Simulation summary

According to rev-vdW-DF2, ZrSnTe₁₀ (Amm2) (external pressure of 6 GPa) (remark: doubtful: it relaxed to a cell whose proportions differ from the given one's by over 8%) has a density of states within about 0.4 eV of the Fermi energy of 0.498 states/eV per atom.
According to OFR2, IrSn (R-3m) has a density of states within about 0.2 eV of the Fermi energy of 0.579 states/eV per atom, an average vF of 5.463 10⁵ m/s and a ΔE relative to P63/mmc of 350.8 meV/atom.
At the EAM (force field) level, NiAuAl₄ (P3m1) (remark: doubtful: it relaxed to a cell whose proportions differ from the given one's by over 8%) shows a Hill-averaged shear modulus GH of 28.19 GPa, a VRH-averaged elastic modulus E of 76.92 GPa, an elastic stiffness coefficient c11 of 158.9 GPa, an elastic stiffness coefficient c12 of 87.79 GPa, an elastic stiffness coefficient c13 of 68.94 GPa and an elastic stiffness coefficient c33 of 107.1 GPa.
At the PET-MAD-S 1.6+D3(BJ) (machine-learned potential) level, C₂H₆Hg (P2₁/c) shows a volume per atom of 10.6 Å^3/atom.
At the HSE06 level, GeCN₂ (P6₃/mmc) shows a computed lowest direct bandgap of 1.932 eV.
At the MACE-MPA-0 (machine-learned potential) level, Ca₂RuSbO₆ (C2/m) shows a volume per atom of 12.5 Å^3/atom.
According to PBEsol, FeCo₈ (I4/mmm) (under uniaxial strain of +1.6% in the [100] direction, other dimensions fixed) has a density of states within about 0.2 eV of the Fermi energy of 1.059 states/eV per atom, an electron spin polarization in an energy window around EF of -70.47 %, a maximum atom-resolved spin moment of 2.572 μB and a uniaxial stress (+ tensile, − compressive) of 6.064 GPa.
At the HSE06 level, Al3MoC4 (R-3m) shows a density of states within about 0.2 eV of the Fermi energy of 0.319 states/eV per atom.